Na2YBiS4 in P2/m / HSE06 hybrid DFT / calculated band gap: 2.72 eV
Rb₂Ta₃S₆ in Cmc2₁ / r2SCAN meta-GGA / states at the Fermi level per eV per atom of its element (Ta 5d): 0.82 / states at the Fermi level per eV per atom of its element (S 3p): 0.078
TlTbP₂Se₆ in P2₁ / r²SCAN+rVV10 / hole mass (along a): 0.62 m_e / hole mass (along b): 1.4 m_e / hole mass (along c): 2.6 m_e
Ho5PdBi2 in Pnma / r²SCAN+rVV10 / electrons per atom (filled shells, Ho 5d): 2.1 / band centre from the Fermi level (filled shells, Ho 5d): -2.04 eV / electrons per atom (filled shells, Pd 4d): 9.1 / band centre from the Fermi level (filled shells, Pd 4d): -3.87 eV / electrons per atom (filled shells, Bi 6s): 1.6 / band centre from the Fermi level (filled shells, Bi 6s): -11.57 eV
Ca₂Y₃S₆ in C2/m / r2SCAN meta-GGA / mean Bader charge (Ca): 1.50 e / mean Bader charge (Y): 1.95 e / mean Bader charge (S): -1.47 e
C₁₁H₁₅ClN₄O in P1̄ / r²SCAN+rVV10 / quadrupole coupling size (Cl): 67.4 MHz / highest NQR line (Cl): 33.8 MHz
Ba₂CaCrN₄ in Pmmn / r2SCAN meta-GGA (remark: elastically unstable) / elastic constant (C11): 137 GPa / elastic constant (C12): 51.6 GPa / elastic constant (C13): 31.8 GPa / elastic constant (C22): 133 GPa / elastic constant (C23): 72.2 GPa / elastic constant (C33): 128 GPa
BaAlGeH in P3m1 / r2SCAN meta-GGA / bulk over shear modulus: 1.25 / longitudinal sound speed: 4.78 km/s / transverse sound speed: 2.97 km/s / mean sound speed: 3.28 km/s / Debye temperature: 351 K / minimum lattice thermal conductivity: 0.77 W/(m K)
Ti₆Al₂N in P3̄m1 / r2SCAN meta-GGA / plasma frequency: 1.95 eV / rms Fermi velocity: 2.59 ×10⁵ m/s / resistivity times mean free path: 34.9 ×10⁻¹⁶ Ω m² / lowest plasma frequency: 1.58 eV / highest plasma frequency: 2.54 eV / resistivity times mean free path along best axis: 21.9 ×10⁻¹⁶ Ω m²
RhPt₃ in Cmmm / r2SCAN meta-GGA / sizes of spin moments (with spin-orbit coupling, Rh): 0.42 μB / sizes of spin moments (with spin-orbit coupling, Pt): 0.21 μB / net spin moment (with spin-orbit coupling): 1.01 μB per formula unit
Mg₃₀MnFeO₃₂ in Pmmm / r²SCAN+U shifted to the HSE06 gap / refractive index at long wavelengths: 1.73 / electronic permittivity: 3.00 / refractive index at 589 nm: 1.75 / birefringence at long wavelengths: 0.001 / birefringence at 589 nm: 0.002 / Abbe number: 55
CsScH₂As₂O₈ in P2₁/c / r²SCAN shifted to the HSE06 gap / refractive index at 589 nm (at 25° from c): 1.70 / refractive index at 589 nm (along b): 1.70 / refractive index at 589 nm (at 31° from a): 1.72
CaScMg in P4/nmm / r2SCAN meta-GGA / quadrupole coupling size (Sc): 9.38 MHz / highest NQR line (Sc): 2.01 MHz / field gradient Vzz (Mg): -0.31 ×10²¹ V/m² / field gradient's asymmetry (Mg): 0.00 / quadrupole coupling size (Mg): 1.49 MHz / highest NQR line (Mg): 0.447 MHz
copper antimony disulphide in Pnma / r²SCAN+rVV10 shifted to the HSE06 gap / calculated onset above band gap: 0.15 eV / onset of direct absorption at 10 per μm: 2.01 eV / direct absorption at 589 nm: 18 per μm / efficiency of an ideal solar cell 0.5 μm thick by direct absorption: 27.3 %
Y₂GeSe in R3̄m / HSE06 hybrid DFT / calculated band gap: 0.00 eV
Ag6MnGeS8 in F-43m / r2SCAN meta-GGA / elastic constant (C11): 73.9 GPa / elastic constant (C12): 55.0 GPa / elastic constant (C44): 15.9 GPa
Zr6FeCo5 in Cmmm / r2SCAN meta-GGA / magnetic moment: 0.43 μB/atom
Ni₂TiSi in P6₃/mmc / r2SCAN meta-GGA / states at the Fermi level: 0.74 per eV per atom
Ba₆Te₃Se₂S in C2/m / r²SCAN+rVV10 / gap slope with pressure: -53.6 meV/GPa / calculated gap slope with log volume: 1.97 eV / calculated least direct gap slope with log volume: 1.85 eV / hydrostatic bulk modulus: 36.8 GPa
C40 tantalum disilicide / r2SCAN meta-GGA / absorption of a small sphere in water (400 to 700 nm): 6.5 μm²/μm³ / absorption of a small sphere in water (700 to 1350 nm): 3.4 μm²/μm³
MoFe₂GaN in P4/mmm / r2SCAN meta-GGA / reflectance (450 nm): 54 % / reflectance (550 nm): 53 % / reflectance (633 nm): 55 % / reflectance (650 nm): 55 %
TaNbNiRh in P4mm / r2SCAN meta-GGA / wavelength (dip in reflectance): 610 nm / reflectance (dip in reflectance): 56 %
Fr₂ScBr₅ in P4/mmm / r²SCAN+rVV10 / electron effective mass: 3.30 m_e
NaTi₃F₁₀ in Fdd2 / r²SCAN+U / Curie temperature: 24 K / mean field temperature: 37 K / Curie Weiss temperature: 37 K / magnon bandwidth: 36 meV / spin wave stiffness: 42 meV Å² / exchange stiffness: 0.25 pJ/m